rev-vdW-DF2 run on an adlayer of NH2 on Pt(111), 1.29 nm² cell (remark: the surface itself rearranges; at best metastable in rev-vdW-DF2) finished: work function at a coverage of 14.0 per nm² = 4.06 eV, average Bader charge per adsorbate at a coverage of 14.0 nm⁻² = -0.23 e
PBEsol on rescaled r2SCAN geometries run on nickel monosilicide (NiSi) (space group Pnma), freestanding nanowire (growth direction [001], diameter 1.26 nm), 58 atoms/cell, cell formula Ni29Si29 (remark: this method missed its lab check on elements' work functions; partly reconstructed from the ideal cut) finished: work function = 4.61 eV
rev-vdW-DF2 run on layer of adsorbed CH3C on Si-terminated ZrSi2(021) (lattice parameters c < a < b), slab area 0.92 × 10⁻¹⁴ cm² per cell (remark: the surface itself rearranges) finished: work function at a coverage of 8.7 per nm² = 3.66 eV, average Bader charge per adsorbate at a coverage of 8.7 nm⁻² = -1.65 e, work function at a coverage of 9.8 per nm² = 3.52 eV, average Bader charge per adsorbate at a coverage of 9.8 nm⁻² = -1.66 e
RPBE on rescaled r2SCAN geometries run on TiSi2 (space group Fddd), free-standing 1.07 nm thick (001) film, with a the shortest axis and c the longest, 5 atomic layers, with 5.1 N atoms/nm² adsorbed in an ordered layer on the top face (remark: this method missed its lab check on elements' work functions) finished: electron work function W, mean of the top and bottom sides = 3.90 eV
rev-vdW-DF2 run on adsorbed layer of Si atoms on Cu(111), slab area 0.9 × 10⁻¹⁴ cm² per cell (remark: lies above a mixture of thinner and denser layers in rev-vdW-DF2) finished: work function at a coverage of 4.4 per nm² = 4.92 eV, average Bader charge per adsorbate at a coverage of 4.4 nm⁻² = 0.08 e, work function at a coverage of 6.7 per nm² = 4.86 eV, average Bader charge per adsorbate at a coverage of 6.7 nm⁻² = 0.09 e, work function at a coverage of 8.9 per nm² = 4.84 eV, average Bader charge per adsorbate at a coverage of 8.9 nm⁻² = 0.09 e
rev-vdW-DF2 run on SiCl/Co(0001), slab area 0.85 × 10⁻¹⁴ cm² per cell finished: work function at a coverage of 7.1 per nm² = 5.04 eV, average Bader charge per adsorbate at a coverage of 7.1 nm⁻² = 0.36 e, work function at a coverage of 9.4 per nm² = 4.90 eV, average Bader charge per adsorbate at a coverage of 9.4 nm⁻² = 0.36 e, work function at a coverage of 10.6 per nm² = 4.97 eV, average Bader charge per adsorbate at a coverage of 10.6 nm⁻² = 0.35 e
PBEsol on rescaled r2SCAN geometries run on gold (Au) (space group Fm-3m), freestanding nanowire (growth direction [111], diameter 0.99 nm), 31 atoms per unit cell (remark: this method missed its lab check on elements' work functions) finished: work function = 4.93 eV
rev-vdW-DF2 run on adsorbed layer of C atoms on Ir(111), slab area 1.03 × 10⁻¹⁴ cm² per cell finished: work function at a coverage of 6.8 per nm² = 6.01 eV, average Bader charge per adsorbate at a coverage of 6.8 nm⁻² = -0.40 e, work function at a coverage of 7.8 per nm² = 6.08 eV, average Bader charge per adsorbate at a coverage of 7.8 nm⁻² = -0.37 e, work function at a coverage of 9.7 per nm² = 6.10 eV, average Bader charge per adsorbate at a coverage of 9.7 nm⁻² = -0.35 e